α-cristobalite SiO₂(101) with 4.9 Q3 silanols (single Si-OH) per nm², reaction O-SiMe3* + SiH2Cl2 → O-SiH2Cl* + SiMe3Cl (inhibitor's displacement; following O-H* + SiMe3(NMe2) → O-SiMe3* + HNMe2; the grafted Si is bonded to one O of the surface), surface cell area 1.63 nm² by transition-state theory on RPBE//r2SCAN+rVV10 (remark: not checked against measurements) => common logarithm of the barrier-crossing frequency per free site, in s⁻¹, from the gas at 1 Torr and 100 °C -41.8, common logarithm of the barrier-crossing frequency per free site, in s⁻¹, from the gas at 1 Torr and 200 °C -33.1, common logarithm of the barrier-crossing frequency per free site, in s⁻¹, from the gas at 1 Torr and 300 °C -27.4, common logarithm of the barrier-crossing frequency per free site, in s⁻¹, from the gas at 1 Torr and 400 °C -23.4
H/Si(110) at a coverage of one H on every top-layer Si atom, etch step (*Si)(*SiH)2SiH + HCl(g) → (*Si)(*SiH)SiHCl + *SiH2 (HCl breaking the Si-Si chain bond), 1.25 nm² supercell by transition-state theory on r2SCAN+rVV10 (remark: this method missed its lab check on barriers) => log10 of the elementary-step rate per free surface site in s⁻¹ from the gas at p = 1 Torr and T = 25 °C -24.6, log10 of the elementary-step rate per free surface site in s⁻¹ from the gas at p = 1 Torr and T = 250 °C -12.6, log10 of the elementary-step rate per free surface site in s⁻¹ from the gas at p = 1 Torr and T = 600 °C -6.1, decadic logarithm of the barrier-crossing rate constant in s⁻¹ from the adsorbed state at 25 °C -17.9
otherwise H-terminated Ge(110), reaction AsCl3(g) → AsCl2* + Cl* (dissociative adsorption) at two bonded surface atoms (bare Ge and bare Ge), surface cell area 1.36 nm² by transition-state theory on r2SCAN+rVV10 (remark: this method missed its lab check on barriers) => common logarithm of the barrier-crossing frequency per free site, in s⁻¹, from the gas at 1 Torr and 400 °C 4.1, common logarithm of the barrier-crossing frequency per free site, in s⁻¹, from the gas at 1 Torr and 500 °C 3.8, log k (base 10, s⁻¹) referenced to the adsorbed state, T = 300 °C 11.6, log k (base 10, s⁻¹) referenced to the adsorbed state, T = 400 °C 11.7, log k (base 10, s⁻¹) referenced to the adsorbed state, T = 500 °C 11.8
clean Si(001) 2×1, reaction Si3H8(g) → SiH(SiH3)2* + H* (dissociative adsorption; SiH(SiH3)2 goes to the Ge atom and H to the Si atom) at the two atoms of one dimer (bare Si and bare Ge), surface cell area 2.36 nm² by transition-state theory on RPBE//r2SCAN+rVV10 (remark: r2SCAN+rVV10 missed its lab check on barriers) => common logarithm of the barrier-crossing frequency per free site, in s⁻¹, from the gas at 1 Torr and 400 °C -3.9, common logarithm of the barrier-crossing frequency per free site, in s⁻¹, from the gas at 1 Torr and 600 °C -3.0, common logarithm of the barrier-crossing frequency per free site, in s⁻¹, from the gas at 1 Torr and 800 °C -2.4, common logarithm of the barrier-crossing frequency per free site, in s⁻¹, from the gas at 1 Torr and 1000 °C -2.0